Calculated properties

Within PBEsol on r²SCAN geometries, Ir migration by the vacancy mechanism in ScAl (space group Pm-3m) (on Al's site, paired with a vacancy of Al) (remark: not checked against measurements) is found to have a solute-vacancy binding energy (positive if they attract) of 0.31 eV.
gaseous La(OAc)3 (name: tris(acetato)lanthanum) was studied in binary-encounter-Bethe (BEB) theory on G0W0 levels//ωB97X-D3(BJ) (remark: not checked against measurements), where its electron-impact ionization rate coefficient (Maxwellian electrons, kT = 2 eV) equals 3.9e-16 m³/s, its electron-impact ionization rate coefficient (Maxwellian electrons, kT = 3 eV) equals 3.8e-15 m³/s, its electron-impact ionization rate coefficient (Maxwellian electrons, kT = 5 eV) equals 2.8e-14 m³/s and its electron-impact ionization rate coefficient (Maxwellian electrons, kT = 10 eV) equals 1.7e-13 m³/s.